DFT results

[r²SCAN+rVV10] In2ONCl (R-3m): holes' distance to the next band at their edge = 0.00 eV, electrons' least distance to the next band, among the states near their edge = 1.43 eV, holes' least distance to the next band, among the states near their edge = 0.00 eV, mean electron mass within the layers = 0.24 mₑ
[r²SCAN+rVV10] Cd7Se6Cl2 (Pm): holes' distance to the next band at their edge = 0.14 eV, electrons' least distance to the next band, among the states near their edge = 1.62 eV, holes' least distance to the next band, among the states near their edge = 0.08 eV, mean mass of the heavier carrier = 0.87 mₑ
[r²SCAN+rVV10] TlNbOBr4 (C2): holes' distance to the next band at their edge = 0.73 eV, electrons' least distance to the next band, among the states near their edge = 2.04 eV, holes' least distance to the next band, among the states near their edge = 0.63 eV, mean electron mass within the layers = 0.70 mₑ
[r²SCAN] BaInSbO (Pmn21): holes' distance to the next band at their edge = 0.62 eV, electrons' least distance to the next band, among the states near their edge = 0.07 eV, holes' least distance to the next band, among the states near their edge = 0.50 eV, distance from the electrons' edge to the other spin's = 0.00 eV, distance from the holes' edge to the other spin's = 0.00 eV, mean mass of the heavier carrier = 0.33 mₑ
[r²SCAN] BaZrN2 (P4/nmm): holes' distance to the next band at their edge = 0.00 eV, electrons' least distance to the next band, among the states near their edge = 0.34 eV, holes' least distance to the next band, among the states near their edge = 0.00 eV, distance from the electrons' edge to the other spin's = 0.00 eV, distance from the holes' edge to the other spin's = 0.00 eV
[r²SCAN] CdZnGe2O6 (Pbca): holes' distance to the next band at their edge = 0.00 eV, electrons' least distance to the next band, among the states near their edge = 0.55 eV, holes' least distance to the next band, among the states near their edge = 0.00 eV, distance from the electrons' edge to the other spin's = 0.00 eV, distance from the holes' edge to the other spin's = 0.00 eV
[r²SCAN+rVV10] Rb2AgBr3 (Pnma): holes' distance to the next band at their edge = 0.04 eV, electrons' least distance to the next band, among the states near their edge = 0.36 eV, holes' least distance to the next band, among the states near their edge = 0.00 eV, distance from the electrons' edge to the other spin's = 0.00 eV, distance from the holes' edge to the other spin's = 0.00 eV, mean mass of the heavier carrier = 8.32 mₑ
[r²SCAN] silver(I) selenite (P31m): holes' distance to the next band at their edge = 0.00 eV, electrons' least distance to the next band, among the states near their edge = 2.85 eV, holes' least distance to the next band, among the states near their edge = 0.00 eV, mean hole mass within the layers in r2SCAN = 0.89 mₑ